Calculations on Ge3SSe5 (P3m1) with r²SCAN+D3(BJ) yield an average volume per atom of 22 Å³/atom.
Calculations on MgPb4TeSe4 (#87) with r²SCAN+SOC (remark: doubtful: it includes the strain energy of another functional's geometry) yield an E_form of -0.7 eV/atom.
With HSE06, we obtain for germanium(II) sulfide (GeS) (#156) a calculated electronic band gap of 1.1 eV. Experimentally, GeS (orthorhombic, Pnma) has a band gap of 1.8 eV.
With GFN1-xTB (tight binding), we obtain for ordered Sn0.125Ge0.75Si0.125 (#156) (at 1 GPa) (remark: without LO-TO splitting) a top zone-centre optical mode of 319 cm^-1.
Calculations on FrTlBr2 (R-3m) with PBEsol yield a static ε_r of 11.
With BLYP, we obtain for Rb2PdF5 (rubidium palladium fluoride) (#123) ((100) in-plane biaxial strain of +2.4%, no out-of-plane cell relaxation) a DOS near E_F (about ±0.2 eV) of 0.075 states/eV per atom.
With PBEsol, we obtain for BaSr2Ca2Mg (I-4m2) a calculated electronic band gap of 0.0 eV.
With PBEsol, we obtain for intermetallic Mg2Y3In (#164) an average volume per atom of 26 Å³/atom.
Calculations on Al2InP2N (#119) with PBEsol yield a wavenumber of the lowest-lying optical phonon at the Brillouin zone centre (negative if imaginary) of 79.32 cm^-1.
Calculations on BaAu3Ga2 (P6/mmm) (on the lattice of BaPd3Ga2) with PBEsol yield a ρ(300 K) of 31 μΩ-cm.
Calculations on RbKSe (rubidium potassium selenide) (#62) with HSE06 yield a calculated electronic band gap of 2.8 eV.
Calculations on Sr3BiBr3 (strontium bismuth bromide) (#221) with HISS yield a calculated minimum vertical band gap of 2.466 eV, a hole effective mass (harmonic mean over directions) of 0.343 m_e, a modulus of rigidity (Hill average) of 17.22 GPa, a polycrystalline Young's modulus (Hill) of 42.56 GPa, a C11 of 65.32 GPa and a C12 of 7.65 GPa.